Simulation summary

reaction CNH2* → NH2* + C* on Sc/Si-terminated ScSi(010) (axes c < a < b)
functional: harmonic transition-state theory on RPBE//rev-vdW-DF2
lg(k_fwd/s⁻¹) at 200 °C: 6.4
lg(k_fwd/s⁻¹) at 300 °C: 7.7
lg(k_fwd/s⁻¹) at 400 °C: 8.6
log10 of the reverse rate constant in s⁻¹ at 300 °C, per site at unit coverages: -0.3